{"formula": "AlBSb2", "sg": "R3m", "case": "+2.25% biaxial strain in the (10-10) plane, other dimensions held", "xc": "DFT-PBEsol", "density of states within about 0.2 eV of the Fermi level [states/eV per atom]": 0.050, "energy relative to the unstrained cell [meV/atom]": 12.29, "mean in-plane stress, positive in tension [GPa]": 3.577}
{"formula": "Ti-Al compound TiAl₂", "sg": "Pmmn", "case": "-0.75% (001) biaxial strain", "xc": "rSCAN", "density of states within about 0.2 eV of the Fermi level [states/eV per atom]": 0.649}
{"formula": "La2Li3AlSn4", "sg": "P-4m2", "xc": "DFT-HSE06", "density of states within about 0.2 eV of the Fermi level [states/eV per atom]": 0.099}
{"formula": "B19 MoPt", "case": "+0.5% uniaxial strain parallel to [100]", "xc": "WC", "density of states within about 0.2 eV of the Fermi level [states/eV per atom]": 0.745, "mean Fermi velocity [10⁵ m/s]": 3.691}
{"formula": "kotulskite (PdTe)", "xc": "SCAN", "density of states within about 0.2 eV of the Fermi level [states/eV per atom]": 0.494, "mean Fermi velocity [10⁵ m/s]": 6.110}
{"formula": "CaY₂TiP₄ (calcium yttrium titanium phosphide)", "sg": "P2/m", "xc": "DFT-HSE06", "density of states within about 0.2 eV of the Fermi level [states/eV per atom]": 0.097}
{"formula": "Y-Lu-Ni-In compound YLuNi₂In₄", "sg": "Amm2", "xc": "SG4", "remark": "doubtful", "density of states within about 0.2 eV of the Fermi level [states/eV per atom]": 0.449}
{"formula": "1T-CrTe₂", "case": "in the NbTe₂ lattice", "xc": "r2SCAN+rVV10", "density of states within about 0.2 eV of the Fermi level [states/eV per atom]": 0.448, "mean Fermi velocity [10⁵ m/s]": 5.162, "spin polarisation near the Fermi level [%]": 41.14, "largest spin moment on one atom [μB]": 3.071}
{"formula": "BaVS₃ (barium vanadium sulfide)", "sg": "Cmc2₁", "xc": "WC", "density of states within about 0.2 eV of the Fermi level [states/eV per atom]": 0.574, "spin polarisation near the Fermi level [%]": 80.06, "largest spin moment on one atom [μB]": 0.593}
{"formula": "Ti2PdRh5", "sg": "I4/mmm", "xc": "DFT-r2SCAN", "density of states within about 0.2 eV of the Fermi level [states/eV per atom]": 0.758}
{"formula": "Pd6Cu2B", "sg": "Fm-3m", "case": "on the lattice of Pd6Ag2B", "xc": "DFT (LDA)", "density of states within about 0.2 eV of the Fermi level [states/eV per atom]": 0.534}
{"formula": "CuHfLiSn₄Zr", "sg": "Pmm2", "xc": "DFT-PBEsol", "density of states within about 0.2 eV of the Fermi level [states/eV per atom]": 0.479}
{"formula": "LaNiSb₂ (lanthanum nickel antimonide)", "sg": "P4/nmm", "xc": "MS2", "density of states within about 0.2 eV of the Fermi level [states/eV per atom]": 0.590}
{"formula": "half-Heusler GeInLi", "xc": "WC+SOC", "density of states within about 0.2 eV of the Fermi level [states/eV per atom]": 0.046}
{"formula": "W-Ni compound W₄Ni", "sg": "I4/m", "xc": "optB88-vdW", "density of states within about 0.2 eV of the Fermi level [states/eV per atom]": 0.978}
{"formula": "Co-Pb compound Co₇Pb", "sg": "I4/mmm", "xc": "optB86b-vdW", "density of states within about 0.2 eV of the Fermi level [states/eV per atom]": 1.339, "spin polarisation near the Fermi level [%]": -68.78, "largest spin moment on one atom [μB]": 1.565}
{"formula": "Ta4C3", "sg": "R-3m", "case": "on the lattice of Hf4C3", "xc": "DFT-r2SCAN", "density of states within about 0.2 eV of the Fermi level [states/eV per atom]": 0.273, "shear modulus (Hill average) [GPa]": 119.1, "Young's modulus (Hill average) [GPa]": 277.4, "elastic constant C11 [GPa]": 342.4, "elastic constant C12 [GPa]": 65.20, "elastic constant C13 [GPa]": 43.54}
{"formula": "1T-TaTe₂", "sg": "P3̄m1", "xc": "rVV10", "density of states within about 0.2 eV of the Fermi level [states/eV per atom]": 0.647, "mean Fermi velocity [10⁵ m/s]": 4.757}
{"formula": "Ag-Zn compound AgZn₅", "sg": "Cmmm", "xc": "HSE12s", "density of states within about 0.2 eV of the Fermi level [states/eV per atom]": 0.281, "energy relative to the P-62m structure [meV/atom]": 50.38}
{"formula": "SrRh₂O₆ (strontium rhodium oxide)", "sg": "P3̄1m", "xc": "WC", "density of states within about 0.2 eV of the Fermi level [states/eV per atom]": 0.967, "spin polarisation near the Fermi level [%]": 5.65, "largest spin moment on one atom [μB]": 0.113}
{"formula": "La2GaTe", "sg": "P4/mmm", "xc": "DFT (LDA)", "density of states within about 0.2 eV of the Fermi level [states/eV per atom]": 0.830, "mean Fermi velocity [10⁵ m/s]": 3.307}
{"formula": "Cu-Ag-Sn compound CuAgSn", "sg": "R3̄m", "xc": "DFT-r2SCAN", "density of states within about 0.2 eV of the Fermi level [states/eV per atom]": 0.299}
{"formula": "Mg-Sn compound Mg₄Sn₃", "sg": "Immm", "xc": "DFT-PBEsol", "density of states within about 0.2 eV of the Fermi level [states/eV per atom]": 0.402, "shear modulus (Hill average) [GPa]": 10.06, "Young's modulus (Hill average) [GPa]": 28.20, "Poisson's ratio (Hill average)": 0.401, "longitudinal speed of sound in a polycrystal [km/s]": 3.618, "transverse speed of sound in a polycrystal [km/s]": 1.469}
{"formula": "GdCoGe₃ (gadolinium cobalt germanide)", "sg": "Cmmm", "xc": "DFT-HSE06", "density of states within about 0.2 eV of the Fermi level [states/eV per atom]": 0.275, "spin polarisation near the Fermi level [%]": -18.29, "largest spin moment on one atom [μB]": 7.068, "energy relative to the I4mm structure [meV/atom]": -14.59}